Computed values

added W atom in a-In2O3, +6 charge state, Fermi level at the middle of the gap, averaged over supercells using the most stable site in each | PBEsol on r2SCAN geometries (remark: not checked against measurements; a learned potential made the glass) | solution energy (against bulk W) -8.19 eV | solution energy (against a free W atom) -17.34 eV
bare monoclinic-phase ZrO2 (-111) substrate, Ta atom (in C12H29N3Ta; bonded to 3 N, and to O of the surface) of reacted Ta(NtBu)(NEt2)3 (split into C12H29N3Ta (on O and Zr) and C4H10N (on Zr)), surface coverage 0.56 nm⁻² | r2SCAN ΔSCF on r2SCAN+rVV10 geometries (remark: its lab check passed, but had no case like this; its calibration, in a metal, may not carry over; other products may be lower; less sure for a transition metal in a compound) | core-level Ta 4f7/2 binding energy (from the vacuum level of the adsorbate-free surface, calibrated to one measured line) 30.01 eV
dissociation of adsorbed Si2H6 into 2 SiH3* on Si-terminated tetragonal MoSi2(112) precovered with 16.9 F atoms nm⁻², surface cell area 1.24 nm² | harmonic transition-state theory on optB88-vdW//rev-vdW-DF2 (remark: the same calculation in rev-vdW-DF2 missed its lab check on clean surfaces' barriers; the surface itself rearranges; the layer rearranges into a higher form than its reference, and a lower one may exist; the layer has a lower arrangement that the search missed; may include a further rebuilding of the surface; only an estimate, as no saddle converged) | log10 of the backward rate constant in s⁻¹ (300 °C, per site at unit coverages) -10.0
bare a-Al2O3, C atom (bonded to H and 2 C; one of 5 alike) of intact adsorbed aniline, surface coverage 0.90 nm⁻² | r2SCAN+rVV10 (remark: one small patch, and a learned potential made the glass) | bond length C-H 1.08 Å | bond length C-C 1.39 Å | height above the adsorbate-free surface's top heavy atom 2.0 Å